Computed values

Task: estimate the HISS result for Y_Si in diamond cubic silicon (spin state with total moment 0 μB for defect charge +1 and 1 μB for defect charge 0) (remark: this method missed its lab check).
Answer: (1+/0) donor level above the valence band 0.34 eV and (1+/0) donor level below the conduction band 1.08 eV

Task: estimate the GGA-PBEsol result for the band of the Hf-O stretch of O bonded to Ge and Hf (mixed with the Ge-O stretch of O bonded to Ge and Hf; one mode per cell) at the reacting site after the step O-H* + HfCl4 → O-HfCl3* + HCl on 2×1-reconstructed (100) face of germanium with each row consisting of identically oriented OH–Ge–Ge–H dimers (cell area 1.3 nm²) (remark: not checked against measurements; the product may have lower forms).
Answer: out-of-plane IR intensity per cell 120 km/mol

Task: estimate the transition-state theory on CCSD(T)//PBE0-D3(BJ) result for the gas-phase reaction ZrCp2Me2 + HF → ZrCpMe2F + CpH (remark: not checked against measurements; the barrier from the reactants' complex may be much higher).
Answer: log10 of the pseudo-first-order rate constant in s⁻¹ at 100 Pa of co-reactant and 200 °C -5.7, log10 of the pseudo-first-order rate constant in s⁻¹ at 100 Pa of co-reactant and 300 °C -4.2 and log10 of the pseudo-first-order rate constant in s⁻¹ at 100 Pa of co-reactant and 400 °C -3.1

Q: What does LDA on r2SCAN geometries give for 1/3[11̄00](0001) slip in hexagonal scandium (Sc) [P6₃/mmc, hexagonal] (remark: not checked against measurements)?
A: The unstable SFE with out-of-plane relaxation only is 229 mJ/m² and the generalised stacking fault energy at complete slip, with relaxation restricted to the normal direction is 147 mJ/m².